Crystal; Symmetry; Theory; Remark; Top optical phonon [cm⁻¹]
monoclinic Zr2Hf4CN5; C2/m; GGA-PBEsol; without LO-TO splitting; 625
tetragonal Ni3Rh4Ge; I4/mmm; GGA-PBEsol; without LO-TO splitting; 269
rhombohedral Ga8Pt6Ge; R-3; PET-OMAD-S (machine-learned potential); without LO-TO splitting; 226
RaBe2P2; I4/mmm; PET-MAD-S 1.6 (machine-learned potential); without LO-TO splitting; 540
rhombohedral Cu5NiPt2; R3m; PET-OMat-S (machine-learned potential); without LO-TO splitting; 261
trigonal Sn6Cu3AuCo2; P312; PET-OMat-S (machine-learned potential); without LO-TO splitting; 244
monoclinic Ta2S3; P21/m; GGA-PBEsol; without LO-TO splitting; 414
PtSiS; Pca21; PET-OMAD-S (machine-learned potential); without LO-TO splitting; 436
monoclinic KFeCl4 (potassium tetrachloridoferrate(III)); P21/c; MACE-MPA-0 (machine-learned potential); without LO-TO splitting; 381
monoclinic Au6Pd2Hf; C2/m; MACE-MPA-0 (machine-learned potential); without LO-TO splitting; 145
hexagonal Al2CuPtTi2; P-6m2; PET-OMAD-S (machine-learned potential); without LO-TO splitting; 360
Sc4Ru3Si; P4/mmm; SevenNet-l3i5 (machine-learned potential); without LO-TO splitting; 306
monoclinic MoHfTi2C4; C2/m; GGA-PBEsol; without LO-TO splitting; 715
trigonal CuIr4RuW2; P3m1; MACE-MPA-0 (machine-learned potential); without LO-TO splitting; 208
rhombohedral NbTa2P3; R32; GGA-PBEsol; without LO-TO splitting; 388
LaPdGe2Si; I4mm; rev-vdW-DF2; without LO-TO splitting; 332